Computed values

When Zn (hcp, P63/mmc) at ambient pressure is measured, the resistivity is 5.83 μΩ cm (in the basal plane, 298 K) and the electron–phonon coupling constant is 0.38. When Zn (hexagonal, P63/mmc) at ambient pressure is measured, the resistivity is 6.1 μΩ cm (single crystal, along c, 298 K). With PBEsol, we obtain for hcp Zn (space group #194) (at a pressure of 20 GPa) a ρph(300 K) in the ab plane of 4.685 μΩ-cm, a ρph(300 K) along c of 3.718 μΩ-cm, a total EPC strength λ of 0.219 and an electron mean free path at 300 K of 29.56 nm.